Computed values

RPBE on r2SCAN geometries gives Cd dissolved in HfC (Fm-3m) (element-rich limits at μ_i = μ_i(pure element) or where a vacancy formation energy reaches zero, other compounds neglected) (remark: the same calculation in r2SCAN missed its lab check; this route is in doubt) an equilibrium activation energy of diffusion by Hf vacancies, from its most stable site (Hf-rich) of 10.43 eV and an equilibrium activation energy of diffusion by Hf vacancies, from its most stable site (C-rich) of 7.90 eV.